DFT results

A C atom (bonded to 3 H and C; one of 2 alike) of intact adsorbed iPrOH on bare Cu(111) (coverage 1.14 per nm²) was studied in r2SCAN ΔSCF on r2SCAN+rVV10 geometries (remark: not checked against measurements; the hole is probably overscreened in this small cell), where its core-level C 1s binding-energy shift (relative to C bonded to 3 H and C in gaseous iPrOH, after adding the adsorbate-free surface's work function) equals -0.83 eV and its final-state (screening) part of the C 1s shift (relative to C bonded to 3 H and C in gaseous iPrOH, after adding the adsorbate-free surface's work function) equals -1.96 eV.

CH3C(C)N* → CH2C(C)N* + H* on the Al-terminated Al3Ta(110) surface was studied in RPBE//rev-vdW-DF2 (remark: not checked against measurements), where its ΔE$_{rxn}$ (species adsorbed separately) equals 0.97 eV.

The $\mathrm{O_{i}}$–$\mathrm{Sn_{Ga}}$ complex in β-Ga$_{2}$O$_{3}$ (-1 charge state, on the oxygen site coordinated by 3 Ga at 1.84 to 1.94 Å and the gallium site coordinated by 6 O at 1.94 to 2.07 Å) was studied in r²SCAN (remark: such values missed their lab check), where its initial-state O 1s core-level shift ΔE$_{B}$ with respect to the perfect crystal for the atom at 1.2 Å from the defect centre equals -0.88 eV, its initial-state O 1s core-level shift ΔE$_{B}$ with respect to the perfect crystal for the atom at 1.3 Å from the defect centre equals -1.45 eV, its initial-state O 1s core-level shift ΔE$_{B}$ with respect to the perfect crystal for the atom at 2.6 Å from the defect centre equals -0.10 eV, its average initial-state O 1s core-level shift (CLS, binding-energy scale) from pristine bulk for 2 atoms in the shell 2.7 Å from the defect center, lower in value of the shell's 2 environments equals -0.38 eV, its initial-state ΔE$_{B}$(O 1s) w.r.t. perfect crystal (one atom at r = 2.7 Å from defect center, higher-valued of 2 site types at this r) equals -0.20 eV and its initial-state O 1s core-level shift ΔE$_{B}$ with respect to the perfect crystal for the atom at 3.0 Å from the defect centre equals -0.19 eV.

wz-Al$_{0.83}$Sc$_{0.17}$N with a cation-site Gd concentration of 16.7% (zero stress, single Al$_{32}$Sc$_{8}$Gd$_{8}$N$_{48}$ SQS, homogeneous polarization switching via the nonpolar h-BN-like phase) was studied in r2SCAN+rVV10, where its spontaneous polarization P$_{s}$ (half the switched charge along c) equals 108.9 μC cm⁻², its average relative displacement of anions and cations on polarization reversal equals 1.104 Å and its effective charge per anion over the polarisation reversal path equals -2.98 e.